{"compound": "monoclinic Sc2ZnSi2", "space_group": "C2/m", "method": "r2SCAN", "mass per unit volume [g/cm^3]": 4.10, "decomposition energy (negative if stable) [meV/atom]": 40, "cohesive energy of the solid [eV per atom]": 4.43, "DOS at the Fermi level [per eV per atom]": 0.50}
{"compound": "monoclinic Ag2HgSiSeS3", "space_group": "Cm", "system": "(11-1) surface", "method": "r2SCAN", "remark": "perhaps lowered by a distortion", "γ_surf [J m⁻²]": 0.32}
{"compound": "cubic UCo", "space_group": "I213", "system": "without spin polarization", "method": "r2SCAN", "E_form [eV per atom]": -0.13}
{"compound": "tetragonal MgHg4Te5", "space_group": "I-4", "system": "temperature: 300", "method": "HSE06", "maximum directional lattice thermal conductivity κ_lat at T = 300 K (BTE with HSE06 force constants) [W/(m·K)]": 0.99, "κL,avg (300 K, isotopically pure, BTE, HSE06) [W/(m·K)]": 0.96, "four-phonon scattering rate normalized to the total rate for heat-carrying phonons at 300 K (BTE at the HSE06 level) [%]": 31.1, "phonon MFP at 50% of cumulative κL at 300 K from the HSE06 Boltzmann transport equation [nm]": 157.1, "lattice thermal conductivity along the a axis at 300 K from the Boltzmann transport equation with HSE06 [W/(m·K)]": 0.99, "HSE06 phonon thermal conductivity in the b direction at 300 K from Boltzmann transport theory [W/(m·K)]": 0.99}
{"compound": "orthorhombic ScInS3", "space_group": "Cmc21", "method": "r2SCAN+rVV10", "BTE-calculated LTC along the a axis at 300 K using r2SCAN [W/(m·K)]": 8.15, "b-axis κl at T = 300 K obtained by solving the BTE with the r²SCAN functional [W/(m·K)]": 1.40, "lattice contribution to the c-axis thermal conductivity at 300 K from Boltzmann transport theory at the r2SCAN level [W/(m·K)]": 5.92, "phonon MFP at 50% of cumulative κL at 300 K from the Boltzmann transport equation with r2SCAN [nm]": 59.0, "average lattice thermal conductivity κL at 300 K without isotope scattering (Boltzmann transport equation, r2SCAN) [W/(m·K)]": 5.17, "relative weight of four-phonon processes in the scattering of heat-conducting phonons at 300 K (r2SCAN Boltzmann transport) [%]": 12.0}
{"compound": "GaVF6", "space_group": "R-3", "method": "r2SCAN+rVV10", "E_form [eV per atom]": -3.13}
{"compound": "CdZn4O5", "space_group": "Cmc21", "method": "r2SCAN", "magnetic moment [μ_B/atom]": 0.00}
{"compound": "tetragonal Zr4Ga5", "space_group": "I4/mmm", "system": "(301) surface", "method": "r2SCAN", "γ_surf [J m⁻²]": 1.57}
{"compound": "rhombohedral Na5Ge2", "space_group": "R-3m", "method": "r2SCAN+rVV10", "calculated Eg [eV]": 0.00}
{"compound": "orthorhombic MgGeN2", "space_group": "Pna21", "method": "HSE06, with r2SCAN's spin-orbit correction", "calculated bandgap of the photodiode absorber [eV]": 4.18}
{"compound": "cubic Al2Si", "space_group": "Fm-3m", "method": "r2SCAN", "volume per atom [Å^3/atom]": 18.2}
{"compound": "orthorhombic Ge2AsTe3", "space_group": "Immm", "method": "r2SCAN+rVV10", "mass per unit volume [g/cm^3]": 6.51, "decomposition energy (negative if stable) [meV/atom]": 109, "cohesive energy of the solid [eV per atom]": 3.04, "DOS at the Fermi level [per eV per atom]": 0.52}